Relaxed structures from a DFT study of F on O's site next to a vacancy of O in TiO2 (P42/mnm)

They can include metastable forms, forms that only their symmetry keeps from distorting, and reference structures, such as a clean host or a free molecule. Many lattices were held, and may come from another functional. Learned potentials proposed many of the starting structures, and made any amorphous part.

A supercell with the defect (1 F, 94 O and 48 Ti atoms, charge +3), relaxed in r2SCAN:
143
Lattice="0 9.1924 8.8595 9.1924 0 -8.8595 0 9.1924 -8.8595" pbc="T T T"
O 7.808 7.856 -14.789
O 8.291 5.507 -13.283
Ti 6.903 6.921 -13.255
O 5.502 8.299 -13.288
O 8.334 10.055 -13.291
Ti 6.948 11.419 -13.306
Ti 9.156 4.583 -11.814
O 7.794 7.796 -11.795
Ti 4.609 9.216 -11.811
O 6.013 10.587 -11.826
O 7.801 12.377 -11.83
Ti 9.182 13.813 -11.811
Ti 9.15 9.201 -11.694
O 8.273 5.469 -10.323
Ti 6.872 6.873 -10.321
O 5.484 8.293 -10.336
O 3.677 10.105 -10.336
O 8.288 10.096 -10.304
Ti 6.916 11.527 -10.33
O 5.504 12.884 -10.329
O 8.284 14.703 -10.341
O 5.969 5.994 -8.856
O 3.17 7.81 -8.868
O 7.784 7.785 -8.857
Ti 4.608 9.221 -8.86
O 5.993 10.599 -8.866
O 3.175 12.365 -8.859
O 7.787 12.397 -8.858
O 5.998 15.19 -8.858
O 7.836 3.122 -8.803
Ti 9.176 9.16 -8.824
Ti 6.699 2.489 -7.38
O 5.438 3.749 -7.384
O 3.666 5.524 -7.388
O 8.273 5.475 -7.384
Ti 2.315 6.883 -7.387
Ti 6.87 6.872 -7.383
O 5.474 8.292 -7.383
O 0.81 8.423 -7.404
O 3.669 10.099 -7.391
O 8.292 10.089 -7.383
Ti 6.871 11.511 -7.382
O 5.486 12.894 -7.379
O 8.284 14.702 -7.381
Ti 6.894 16.088 -7.356
Ti 2.38 11.566 -7.282
O 6.066 1.357 -5.955
O 7.834 3.126 -5.957
O 3.19 3.219 -5.911
Ti 9.187 4.594 -5.912
Ti 4.562 4.657 -5.856
O 1.373 6.03 -5.908
O 5.975 6.004 -5.904
O 3.157 7.809 -5.902
O 7.791 7.798 -5.919
Ti 4.566 9.166 -5.906
O 1.347 10.603 -5.933
O 5.982 10.593 -5.906
O 3.204 12.388 -5.885
O 7.782 12.388 -5.898
Ti 9.168 13.764 -5.908
Ti 4.622 13.854 -5.907
O 6.01 15.198 -5.899
Ti 0.168 9.053 -5.715
O 5.505 3.696 -4.458
O 8.288 10.098 -4.461
O 3.711 0.917 -4.444
O 3.704 5.486 -4.402
O 8.283 5.492 -4.445
Ti 2.315 6.799 -4.409
Ti 6.931 6.952 -4.441
O 5.485 8.3 -4.433
O 3.672 10.089 -4.425
Ti 2.249 11.488 -4.373
Ti 6.847 11.461 -4.434
O 0.892 12.887 -4.428
O 5.5 12.879 -4.441
O 3.713 14.675 -4.428
Ti 2.295 16.065 -4.432
O 0.941 8.26 -4.335
O 3.215 3.213 -2.968
O 6 5.998 -2.961
O 7.786 7.811 -2.955
Ti 4.561 9.205 -2.957
O 3.193 12.387 -2.958
Ti 4.64 13.717 -2.98
O 1.413 15.178 -2.962
O 5.997 15.186 -2.965
O 3.206 16.981 -2.966
Ti 4.709 4.576 -2.944
O 1.404 5.979 -2.939
O 3.201 7.779 -2.948
O 1.384 10.591 -2.936
O 6.011 10.577 -2.93
O 7.799 12.364 -2.938
Ti 2.382 2.398 -1.576
O 0.931 17.437 -1.576
O 0.904 3.683 -1.472
O 3.713 5.48 -1.48
Ti 2.334 6.881 -1.478
Ti 6.848 6.894 -1.501
O 0.895 8.293 -1.458
O 5.487 8.287 -1.475
O 3.705 10.106 -1.463
O 8.351 10.063 -1.453
Ti 6.96 11.447 -1.455
Ti 2.273 11.488 -1.453
O 0.896 12.901 -1.473
O 3.707 14.678 -1.504
Ti 2.39 16.056 -1.502
O 5.501 12.879 -1.45
Ti 0.067 18.127 -0.202
Ti 4.545 13.818 -0.056
F 1.31 1.381 0.013
Ti 0.034 4.593 0.002
Ti 4.591 4.621 0.008
O 1.402 5.99 0.004
O 3.198 7.79 0.007
O 7.784 7.832 0.005
Ti 4.602 9.188 0.004
O 1.397 10.595 0.006
O 3.19 12.411 0
Ti 0.008 13.82 -0.001
O 1.373 15.233 -0.006
O 6.07 10.543 0.053
O 0.924 3.701 1.472
O 3.697 5.49 1.48
Ti 2.3 6.891 1.475
O 0.9 8.288 1.479
O 5.481 8.27 1.477
O 3.712 10.111 1.477
Ti 2.303 11.5 1.459
O 0.898 12.905 1.475
O 1.4 5.99 2.949
Ti 0 9.187 2.912
O 1.398 10.593 2.944
O 3.199 7.79 2.95
Ti 4.587 9.174 2.951
O 0.897 8.302 4.417
Ti 2.286 11.482 4.368
O 0.896 12.893 4.427
Ti 0.005 9.263 5.796
O 1.409 10.604 5.905
